{"formula": "MoCu₆", "sg": "P6/mcc, #192", "xc": "r2SCAN", "calculated energy gap [eV]": 0.00}
{"formula": "YMnCo₄", "sg": "F-43m, #216", "xc": "r2SCAN", "enthalpy of formation [eV/atom]": -0.12}
{"formula": "Ga₅C", "sg": "Aem2, #39", "xc": "r2SCAN", "volume [Å³/atom]": 17.6}
{"formula": "Ag₅Fe₃F₁₄", "sg": "R-3m, #166", "xc": "HSE06", "calculated energy gap [eV]": 2.60}
{"formula": "Sr₂MgMn₂P₂O₂", "sg": "P-3m1, #164", "xc": "r2SCAN", "D_calc [g/cm^3]": 3.88, "energy above the lowest-energy combination of other phases [meV/atom]": 327, "cohesive energy E_c [eV/atom]": 4.25}
{"formula": "Nd2Co3Ga", "sg": "R-3m", "xc": "r2SCAN", "remark": "4f moments left out", "maximum local moment m_max [Bohr magnetons]": 1.77, "magnetisation μ_0M [T]": 0.44, "modulus of the electron spin polarization P(E_F) [%]": 12, "energetic preference for ferromagnetism over the lowest-lying alternative ordering [meV per magnetic atom]": 6.2}
{"formula": "HgGeMoBr6", "sg": "P-1", "xc": "r2SCAN+rVV10", "D_calc [g/cm^3]": 5.11, "energy above the lowest-energy combination of other phases [meV/atom]": 49, "cohesive energy E_c [eV/atom]": 2.79}
{"formula": "caesium selenide", "sg": "P4₂/mnm, #136", "xc": "r2SCAN", "enthalpy of formation [eV/atom]": -1.17}
{"formula": "MgHfZn₂", "sg": "P4/mmm, #123", "xc": "r2SCAN", "D_calc [g/cm^3]": 7.97, "energy above the lowest-energy combination of other phases [meV/atom]": 61, "cohesive energy E_c [eV/atom]": 2.91, "electronic DOS g(E_F) [per eV per atom]": 0.41}
{"formula": "Ba₃CaGeN₄", "sg": "P-1, #2", "xc": "r2SCAN", "D_calc [g/cm^3]": 5.52, "energy above the lowest-energy combination of other phases [meV/atom]": 20, "cohesive energy E_c [eV/atom]": 4.23}
{"formula": "ZrTa₂Zn", "sg": "P4/nmm, #129", "xc": "r2SCAN", "volume [Å³/atom]": 18.2}
{"formula": "Ir2MnSn", "sg": "Pmmm", "xc": "r2SCAN", "bulk modulus B_0 [GPa]": 214}